First-principles data

CoSn intermetallic (P63/mmc) / r2SCAN meta-GGA / free-carrier plasma frequency: 3.75 eV / root-mean-square Fermi velocity: 4.35 ×10⁵ m/s / interconnect figure of merit ρλ: 17.0 ×10⁻¹⁶ Ω m² / minimum plasma frequency: 2.41 eV / largest principal value of ωp: 4.27 eV / ρλ product along the best axis: 13.8 ×10⁻¹⁶ Ω m²
lanthanum scandium vanadium oxide (La2ScVO6) (P21/c) / r2SCAN+U / 11 component of the elastic stiffness tensor in Voigt notation: 297 GPa / 12 component of the elastic stiffness tensor in Voigt notation: 126 GPa / 13 component of the elastic stiffness tensor in Voigt notation: 125 GPa / 22 component of the elastic stiffness tensor in Voigt notation: 252 GPa / 23 component of the elastic stiffness tensor in Voigt notation: 117 GPa / 33 component of the elastic stiffness tensor in Voigt notation: 258 GPa
lanthanum copper oxide (La6Cu6O17) (P312) / r2SCAN meta-GGA / La 5d PDOS at EF (states/eV/La atom): 0.014 / La 4f PDOS at EF (states/eV/La atom): 0.009 / Cu 3d PDOS at EF (states/eV/Cu atom): 0.28 / O 2p PDOS at EF (states/eV/O atom): 0.12
Y3Pt3In2Sn intermetallic (Amm2) / r2SCAN meta-GGA / 11 component of the elastic stiffness tensor in Voigt notation: 138 GPa / 12 component of the elastic stiffness tensor in Voigt notation: 91.4 GPa / 13 component of the elastic stiffness tensor in Voigt notation: 93.7 GPa / 22 component of the elastic stiffness tensor in Voigt notation: 185 GPa / 23 component of the elastic stiffness tensor in Voigt notation: 77.9 GPa / 33 component of the elastic stiffness tensor in Voigt notation: 179 GPa
LaRh2Pt intermetallic (R-3m) / r2SCAN meta-GGA / main component Vzz of the EFG tensor at Rh: -6.23 ×10²¹ V/m² / Rh-site field-gradient asymmetry parameter: 0.63
Cs4Ge3Br10 (I4/mmm) / r2SCAN+rVV10 / E above hull: 8 meV per atom / cohesive energy of the solid: 3.10 eV atom⁻¹ / crystal density: 4.31 g/cm3
CoIn4 intermetallic (Im-3m) / r2SCAN meta-GGA / average QTAIM atomic volume of Co: 14.7 Å^3 / average QTAIM atomic volume of In: 25.0 Å^3
Nb3Rh intermetallic (Fm-3m) / r2SCAN meta-GGA / interband part of Im ε(ω) at a photon energy of 0.5 eV: 61 / interband part of Im ε(ω) at a photon energy of 0.75 eV: 62 / interband part of Im ε(ω) at a photon energy of 1 eV: 88 / interband part of Im ε(ω) at a photon energy of 1.25 eV: 69 / interband part of Im ε(ω) at a photon energy of 1.5 eV: 82 / interband part of Im ε(ω) at a photon energy of 2 eV: 46